Computed values

ThSrNa2O4 (space group P2/m) | DFT (r2SCAN) | ΔE_f -2.82 eV/atom
In2IrLi (space group Fm-3m) | DFT (r2SCAN) | ΔE_f -0.40 eV/atom
SrSn3I8 (space group R-3m) | r2SCAN+rVV10 | ΔE_f -0.87 eV/atom
In2FeTi6 (space group Amm2) | DFT (r2SCAN) | ΔE_f -0.15 eV/atom
KRb2Cs2Sb2As2 (space group C2/m) | r2SCAN+rVV10 | ΔE_f -0.59 eV/atom
PdLa5Ge2 (space group Pbam) | DFT (r2SCAN) | ΔE_f -0.77 eV/atom
Y4RuCu2In (space group R-3m) | DFT (r2SCAN) | ΔE_f -0.37 eV/atom
Sm(NH2SO3)3·H2O (space group P-1) | r2SCAN+rVV10 | ΔE_f -1.29 eV/atom